Calculated properties

an SnS-type monolayer of SiTe, in a form with no polar shift, on its own relaxed lattice; GGA-PBEsol (remark: not checked against measurements; the gap closes away from the polar form, so it's sensitive to the k-mesh; the gap closes, so it's sensitive to the k-mesh); E − E$_{polar}$ 29.39 meV per 4-atom cell
cubic Sc2O3 (space group Ia-3), Nb on Sc's site, on the 8a site with 6 O neighbours at a mean 2.12 Å; r²SCAN (remark: the spin is unsure); number of unpaired electrons in the +2 charge state 0.0; number of unpaired electrons in the +1 charge state 1; number of unpaired electrons in the 0 charge state 2; number of unpaired electrons in the -1 charge state 3; number of unpaired electrons in the -2 charge state 2; on-site magnetic moment of Nb in the +1 charge state, integrated over the PAW sphere 0.71 Bohr magnetons
gaseous SiF3(dmae), name: (2-dimethylaminoethoxy)trifluorosilane; binary-encounter-Bethe (BEB) theory on Hartree-Fock orbitals with an ωB97M-V threshold (remark: this method missed its lab check); total electron ionization (EI) cross-section maximum 17.3 Å²
SiO$_2$ model cluster Si(OH)$_2$F-OSiH$_3$ at the third transition state of its silicon–oxygen bond cleavage by H$_3$PO$_4$ in aqueous medium, 2 further explicit waters, etchant at 1 mol/L, associative path; at this point: Si-O breaks; ωB97M-V/SMD//B3LYP-D4; WBI of the Si–O bond to the leaving group 0.26; IAO atomic charge at the Si centre 1.96 e; leaving-oxygen IAO charge -0.86 e
Mo/IrO$_2$(110) (single adatom, bare surface), unreacted adsorbed state; RPBE (remark: the same calculation in r2SCAN+rVV10 missed its lab check; may include a change of the surface itself; rests on an intact structure that is metastable against reacting with the surface; the thin slab distorts); adsorption energy relative to the isolated gas-phase atom (positive = exothermic) 4.32 eV
single Ir adatom at an In-substituted B-type step of Ir(111), with every second edge atom replaced by In; RPBE (remark: the same calculation in r2SCAN+rVV10 missed its lab check on barriers; the adatom is metastable, as it's lower once it enters or rearranges the surface; it may sink or react before it hops; the added element's arrangement is assumed); Ehrlich–Schwöbel barrier via atomic exchange (saddle-point energy at the step minus that on the terrace) -0.134 eV
amorphous mixed oxide of indium, gallium and zinc in the atomic proportions 2:1:1, Ga atom (with a share of the trapped electrons; neighbours O at 1.85, 1.85 and 2.00 Å; nearest metal Ga at 2.43 Å; 1.7 Å from the defect) at an O vacancy (charge 0; the missing O was bonded to 1 In and 2 Ga; nearest metals Ga at 1.1 Å, Ga at 1.7 Å, In at 2.6 Å, In at 3.0 Å and Zn at 3.3 Å); HSE06 on r2SCAN geometries (remark: such values missed their lab check; a learned potential made the glass); nuclear quadrupole coupling constant C_Q of ⁷¹Ga 26.6 MHz; EFG asymmetry parameter η 0.24
4H-SiC (space group P63mc), Cl on C's site next to interstitial F, on the hexagonal site of C, net spin 0 μB at charge 0 and 1 μB at charge -1, in a metastable form at charge 0; DD-r2SCAN (remark: a lower electronic state was found; the carrier changes its orbital on the way; such barriers missed their lab check, and real ones can be far lower); ΔE$_b$ for e⁻ capture (Marcus), initial charge state 0 0.00 eV; Marcus activation energy for hole capture by the defect in charge state -1 2.50 eV